Compound	Space group	Case	Functional	Remark	Result
barium uranium copper oxide Ba₂UCuO₆	I4/m, tetragonal	fluorine dopant on an oxygen site (FO) (4-fold site), site fraction 1/18	DFT-PBEsol	-	total magnetic moment per cell 2 μ_B; largest on-site spin moment 0.467 μ_B
lead tin sulfide Pb₃SnS₄	R3̄m, rhombohedral	-	WC	doubtful: the gap is so narrow that the bands may be crossed or inverted	computed minimum direct energy gap 0.047 eV